Compound  Symmetry  Case  Functional  Remark  Result
Mn3Se4  Fd-3m  -  HSE06  -  average DOS within approximately ±0.4 eV of the Fermi level 0.292 states/eV per atom; near-EF spin polarization 88.05 %; maximum local spin moment 4.480 μB
AsRhS  #31  -  PBEsol  -  heat of formation -0.67 eV per atom
S₅TeVW₂  #156  -  rVV10  -  heat of formation -0.73 eV per atom
Ir₂Ti₂Zn  #127  -  LDA  doubtful: it includes the strain energy of another functional's geometry  heat of formation -0.59 eV per atom
Mg₅Zn  #51  -  HSE12s  -  average DOS within approximately ±0.4 eV of the Fermi level 0.333 states/eV per atom
AlFeMn  #107  -  SevenNet-l3i5 (machine-learned potential)  doubtful: it relaxed to a cell whose proportions differ from the given one's by over 8%  bulk elastic modulus 117 GPa
As2S2Se  R-3m  +1.5% biaxial strain in the (0001) plane, other dimensions held  PET-MAD-S 1.6+D3(BJ) (machine-learned potential)  -  E_strain 4.051 meV per atom; direction-averaged in-plane stress σip (positive for tension) 1.972 GPa
Fe₃GeZn₂  #166  spin-parallel state  r2SCAN  -  average DOS within approximately ±0.2 eV of the Fermi level 0.745 states/eV per atom; near-EF spin polarization -44.29 %; maximum local spin moment 2.430 μB
Kr  #229  -  r²SCAN+rVV10  -  mean atomic volume 44.1 Å³/atom
TlSe-type GaInSe₂  -  input structure in space group P4/ncc  WC  -  heat of formation -0.54 eV per atom
CGeSi₈  #160  [112̄0] axis strained uniaxially by -4.5%  GFN1-xTB (tight binding)  doubtful: this method may have relaxed the cell to another structure than the given one  calculated energy gap 0.00 eV
Re₃S₃Se₂Te  #8  -  r²SCAN+D3(BJ)  -  heat of formation -0.29 eV per atom
Ni₂PdPt₂Ru  #119  -  r2SCAN  -  calculated energy gap 0.00 eV
Al₂Ba₂InS₈V  #111  -  r2SCAN  doubtful  average electron effective mass 3.29 m_0
Sn4Zr4CN  C2/m  -  HSE06  doubtful: it includes the strain energy of another functional's geometry  heat of formation 0.34 eV per atom
MnFe2In3  Cmmm  -  PET-OMat-S (machine-learned potential)  -  Voigt–Reuss–Hill shear modulus 34.08 GPa; isotropic Young's modulus in the Voigt–Reuss–Hill (VRH) scheme 88.68 GPa; Hill-averaged Poisson ratio 0.301; speed of sound (longitudinal, polycrystalline) 3.803 km/s; aggregate shear-wave velocity VS 2.028 km/s; Debye temperature ΘD from the average sound velocity 262.0 K
Al₂RuSr  #63  -  r2SCAN  -  D_calc 4.541 g/cm^3; avg. NN distance rNN 2.685 Å; unit-cell parameter a 4.204 Å; lattice parameter b 11.62 Å; cell parameter along the c axis 7.269 Å; mean distance d_avg of the 6 nearest atoms from the Ru site 2.535 Å
SrCa3O4  Pm-3m  -  DD-r²SCANH  -  calculated Eg (direct) 6.199 eV
Al₂Au₂InP₅  #20  -  r2SCAN  -  heat of formation -0.19 eV per atom
Nb₃SeTe₇W  #160  -  rev-vdW-DF2  -  mean atomic volume 25.5 Å³/atom
C₁₆H₄Cl₄N₄  #2  under an applied pressure of 1 GPa  HSE06+D3  -  calculated Eg (direct) 2.354 eV
AuBa₆Mg  #139  -  HSE06  -  bulk elastic modulus 12 GPa
NiS₆Ti₃  #148  -  MS1  -  average DOS within approximately ±0.2 eV of the Fermi level 0.360 states/eV per atom
CuS  P63mc  -  TM  -  average DOS within approximately ±0.2 eV of the Fermi level 0.737 states/eV per atom; ⟨vF⟩ 4.528 10⁵ m/s